Simulation summary

| Formula | Symmetry | Functional | Magnetic moment [Bohr magnetons per atom] |
|---|---|---|---|
| half-Heusler HfNiSn | F-43m | GGA-PBE | 0.0 |
| Mg2EuSi2 | No. 123 | r²SCAN | 0.0 |